First-principles data

## hydroxylated monoclinic HfO2(-111), with 2.3 terminal OH and 2.3 bridging OH per nm², surface Hf atom (bonded to 6 O and H; 1.9 Å below the adsorbate-free surface's top heavy atom) beside intact adsorbed SiH3Cl, coverage 0.76 per nm²
r2SCAN on r2SCAN+rVV10 geometries results
remark: partly dissociated, with a bond stretched by over 18%; at best metastable, as a reacted form is lower
ground-state Bader charge of Hf: 2.60 e
Bader charge on Hf in the core-hole state, including the charge of the hole: 2.73 e